First-principles data

Calculations on C substituting for N (next to 5 Hf and 1 V) in Hf3VN4 (Cmmm) (1 in 16) with DFT-PBEsol (remark: doubtful) yield a ΔE$_{sub}$ of 1.52 eV. With DFT-PBEsol, we obtain for Co substituting for Ni in NiTe2 (Pa-3) (1 in 8) (remark: doubtful) a ΔE$_{sub}$ of 0.08 eV. With DFT-PBE, we obtain for Sc on the Ta site (site 2 of 2) in TiTa$_{3}$C$_{4}$ (Pmmm) (1 of 12 replaced) (remark: doubtful) a ΔE$_{sub}$ of -0.52 eV. Calculations on In on the Mg site (site 3 of 3) in Mg$_{5}$Se$_{2}$Te$_{3}$ (C2/m) (1 of 15 replaced) with SevenNet-0 (machine-learned potential) yield a ΔE$_{sub}$ of 1.43 eV. With DFT (LDA), we obtain for Sc on the Sn site in SnSi$_{3}$C$_{4}$ (P3m1) (biaxially strained by +1.5% in the ordered crystal's own (0001) plane, 1 out of 4) (remark: doubtful: it includes the strain energy of another functional's geometry) a ΔE$_{sub}$ of -0.57 eV. With MACE-MPA-0 (machine-learned potential), we obtain for Ga on the Sn site (site 1 of 2) in MgZnSn$_{4}$O$_{10}$ (Amm2) (1 of 12 replaced) a ΔE$_{sub}$ of 0.19 eV. With DFT-PBEsol, we obtain for Cd on the In site (site 4 of 4) in In$_{2}$AlSb$_{3}$ (P3m1) (1 of 12 replaced) a ΔE$_{sub}$ of 0.36 eV. Calculations on In substituting for Ti in TiRuO4 (Cmmm) (1 in 4) with PET-OMat-S (machine-learned potential) yield a ΔE$_{sub}$ of 4.77 eV.